SrMgB2O5 (P21/c), Al on Mg's site by r²SCAN with HSE06 band edges → emission width at 300 K (hole capture at charge -1) 1.11 eV
magnesium orthosilicate (Mg2SiO4) (P-3m1), point defect V_O, crystallographic site 6i, (x, y, z) = (0.19, 0.81, 0.22) by r²SCAN with HSE06 band edges (remark: further charges may be stable) → zero phonon line (hole capture at charge 0) 3.40 eV, relaxation energy (hole capture at charge 0) 1.48 eV, mean phonon energy (hole capture at charge 0) 74 meV, lower bound on the Huang Rhys factor (hole capture at charge 0) 20.0, classical barrier to nonradiative capture (hole capture at charge 0) 0.62 eV, emission peak if radiative (hole capture at charge 0) 1.92 eV
9R-barium ruthenate, neutral point defect V_O, 18h site at (0.16, 0.84, 0.56), O-rich conditions by r2SCAN → formation energy 3.30 eV
ordered Ga0.25Al0.75N (Cm), Al–Ga exchange defect, charge: 0 by r2SCAN → energy to exchange two nearby atoms -0.04 eV
TaInSe2 (P-6m2) by r2SCAN → states at Fermi level with spin-orbit coupling 0.40 per eV per atom
CdY2S4 thiospinel(100), half a layer of Cd termination above Y2S4 by r²SCAN+rVV10 → mean surface energy 0.76 J/m², filled surface states above valence top 0.15 eV, mean tensile surface stress averaged over directions 0.6 N/m
Be2ZnS3 (Fdd2), point defect Be_i by r²SCAN with HSE06 band edges → zero phonon line (hole capture at charge +1) 3.23 eV, relaxation energy (hole capture at charge +1) 1.16 eV, mean phonon energy (hole capture at charge +1) 35 meV, lower bound on the Huang Rhys factor (hole capture at charge +1) 33.3, classical barrier to nonradiative capture (hole capture at charge +1) 0.93 eV, emission peak if radiative (hole capture at charge +1) 2.08 eV
h-boron nitride (P63/mmc), point defect Zn_i by DD-RSH-CAM → zero phonon line (electron capture at charge +2) 3.60 eV, relaxation energy (electron capture at charge +2) 1.17 eV, mean phonon energy (electron capture at charge +2) 66 meV, lower bound on the Huang Rhys factor (electron capture at charge +2) 17.6, classical barrier to nonradiative capture (electron capture at charge +2) 1.26 eV, emission peak if radiative (electron capture at charge +2) 2.43 eV
CuAg2PS4(112) (I-4), S termination above 2 S, from the bulk band edges by HSE06 → ionization energy 6.43 eV
Bi2Ca2Se5 (P-3m1) by r²SCAN+rVV10 → exfoliation energy 18.0 meV/Å², exfoliation energy 30 meV/atom, layer ionisation energy 6.33 eV
bulk 2H-tungsten diselenide, selenium-vacancy-assisted migration of selenium-site chlorine, singly positive by r2SCAN (remark: this method missed its lab check) → migration barrier (within the (0 0 1) plane) 3.14 eV
ordered Sn0.5Ge0.5Te(10-11) (R-3m), half a layer of Sn termination above Te, from the bulk band edges by HSE06 → ionization energy 4.26 eV